Calculated properties

When the reactant complex of the gas-phase protolysis Sc(Me-amd)Cp2 + N2H4 → Sc(NH2NH)Cp2 + HMe-amd (singlet; HMe-amd: N,N'-dimethylacetamidine, Me-amd: N,N'-dimethylacetamidinate) is calculated with ωB97X-D3(BJ), the H-N distance (bond that the reaction forms) is 2.53 Å and the H-N Mayer bond order (bond that the reaction forms) is 0.00.